Cu-Ni-Sn compound Cu2NiSn [Cmcm] / DFT (PBE) / density of states N(E) averaged over approximately EF ± 0.2 eV 0.449 states/eV per atom
Ti2HfCN2 [I4/mmm], (110) surface plane, 8.9 Å film / DFT (r2SCAN) / density of states N(E) averaged over approximately EF ± 0.2 eV 0.297 states/eV per atom
C11b niobium disilicide, (100) surface plane, 8.2 Å film / DFT (PBEsol) / density of states N(E) averaged over approximately EF ± 0.2 eV 0.534 states/eV per atom
Hf-Zn-Sn compound Hf4ZnSn [C2/m] / DFT (PBEsol) / density of states N(E) averaged over approximately EF ± 0.2 eV 0.461 states/eV per atom
Ti2VCN2 [P3m1], (11-20) surface plane, 4.4 Å film / DFT (PBEsol) / density of states N(E) averaged over approximately EF ± 0.2 eV 0.547 states/eV per atom
Hf2SSe2Te [Cm], two-dimensional crystal, 1 layer / PBE+D3(BJ) (remark: doubtful: differences from other cells or methods may come from unequal k-meshes, smearings or other settings) / density of states N(E) averaged over approximately EF ± 0.2 eV 0.100 states/eV per atom
Ti2CS [P63/mmc], (11-20) surface plane, 4.7 Å film / DFT (r2SCAN) (remark: doubtful) / density of states N(E) averaged over approximately EF ± 0.2 eV 0.347 states/eV per atom
IrMn [P4/mmm], (110) surface, 3.7 Å film / DFT (LDA) / density of states N(E) averaged over approximately EF ± 0.2 eV 1.450 states/eV per atom / near-EF spin polarization 12.93 % / largest local spin magnetic moment μ_spin 2.967 μB
Hf2CN [P-3m1], (10-10) surface plane, 11.0 Å film / DFT (PBE) / density of states N(E) averaged over approximately EF ± 0.2 eV 0.493 states/eV per atom
Pt2SSe2Te [Cm], (010) surface plane, 7.6 Å film / DFT (PBE) / density of states N(E) averaged over approximately EF ± 0.2 eV 0.563 states/eV per atom
Au-Bi compound AuBi2 [Fm-3m], (111) surface plane, 12.3 Å film / DFT (PBEsol) / density of states N(E) averaged over approximately EF ± 0.2 eV 0.593 states/eV per atom
PdNi4 [C2/m], (001) surface, 10.6 Å film / DFT (r2SCAN) / density of states N(E) averaged over approximately EF ± 0.2 eV 1.140 states/eV per atom / near-EF spin polarization -74.15 % / largest local spin magnetic moment μ_spin 0.959 μB
Ca-Ga compound CaGa2 [P63/mmc], (10-10) surface plane, 11.7 Å film / DFT (LDA) (remark: doubtful: the cells may differ in a second way, such as a distortion that only some of them made, so their differences needn't come from the stated change) / density of states N(E) averaged over approximately EF ± 0.2 eV 0.601 states/eV per atom
ZrTa2C3 [P-3m1], (10-10) surface, 5.5 Å film / DFT (PBEsol) / density of states N(E) averaged over approximately EF ± 0.2 eV 0.543 states/eV per atom
antifluorite diberyllium boride, (111) surface plane, 7.9 Å film / DFT (PBEsol) / density of states N(E) averaged over approximately EF ± 0.2 eV 0.173 states/eV per atom
NiAs-type vanadium monophosphide [P63/mmc] / DFT (PBE) / density of states N(E) averaged over approximately EF ± 0.2 eV 0.610 states/eV per atom / average Fermi velocity 2.556 10⁵ m/s
molybdenum digermanide [Pnma], (001) surface plane, 8.5 Å film / PW91 / density of states N(E) averaged over approximately EF ± 0.2 eV 0.486 states/eV per atom
cobalt metal [Fm-3m], (111) surface plane, 12.0 Å film / PW91 / density of states N(E) averaged over approximately EF ± 0.2 eV 0.921 states/eV per atom / near-EF spin polarization -66.67 % / largest local spin magnetic moment μ_spin 1.733 μB
TiW [Cmmm], (100) surface, 9.4 Å film / DFT (r2SCAN) / density of states N(E) averaged over approximately EF ± 0.2 eV 1.330 states/eV per atom
hcp elemental ruthenium [P63/mmc], (0001) surface plane, 12.7 Å film / DFT (PBEsol) / density of states N(E) averaged over approximately EF ± 0.2 eV 0.974 states/eV per atom
Fe4Co [C2/m] / DFT (LDA) (remark: doubtful) / density of states N(E) averaged over approximately EF ± 0.2 eV 1.593 states/eV per atom
MgCuAl2 [Cmcm], (001) surface, 7.0 Å film / DFT (LDA) / density of states N(E) averaged over approximately EF ± 0.2 eV 0.393 states/eV per atom
Zr-Ag compound Zr2Ag [I4/mmm] / PBEsol+SOC / density of states N(E) averaged over approximately EF ± 0.2 eV 0.626 states/eV per atom / average Fermi velocity 4.149 10⁵ m/s
Pt2Si [I4/mmm], (101) surface, 9.8 Å film / DFT (PBE) / density of states N(E) averaged over approximately EF ± 0.2 eV 0.311 states/eV per atom
vanadium(IV) carbide, (001) thin film, about 8 Å thick, with W for the outermost V / DFT (PBEsol) / density of states N(E) averaged over approximately EF ± 0.2 eV 0.552 states/eV per atom
W3MoSi8 [Cmmm], (010) surface, 11.8 Å film / DFT (r2SCAN) / density of states N(E) averaged over approximately EF ± 0.2 eV 0.314 states/eV per atom
L12 Fe3Ni, (111) surface plane, 8.3 Å film / WC / density of states N(E) averaged over approximately EF ± 0.2 eV 1.237 states/eV per atom / near-EF spin polarization -63.78 % / largest local spin magnetic moment μ_spin 2.699 μB
Ti-Ru-Al compound Ti2RuAl [P4/mmm] / SCAN / density of states N(E) averaged over approximately EF ± 0.2 eV 0.853 states/eV per atom / average Fermi velocity 2.443 10⁵ m/s
titanium monoaluminide, (110) thin film, about 10 Å thick ({100} on the underlying cubic axes), with Si for the outermost Al / DFT (PBE) / density of states N(E) averaged over approximately EF ± 0.2 eV 0.836 states/eV per atom / near-EF spin polarization 0.18 % / largest local spin magnetic moment μ_spin 0.058 μB
PdSe2 [Pa-3], (010) surface, 9.4 Å film / DFT (PBEsol) / density of states N(E) averaged over approximately EF ± 0.2 eV 0.411 states/eV per atom
Cd3SSe2 [P-3m1], (10-10) surface plane, 13.6 Å film / DFT (PBEsol) / density of states N(E) averaged over approximately EF ± 0.2 eV 0.045 states/eV per atom
L12 Fe3Pt [Pm-3m], (111) surface plane, 6.4 Å film / DFT (PBE) / density of states N(E) averaged over approximately EF ± 0.2 eV 1.277 states/eV per atom / near-EF spin polarization -63.92 % / largest local spin magnetic moment μ_spin 2.840 μB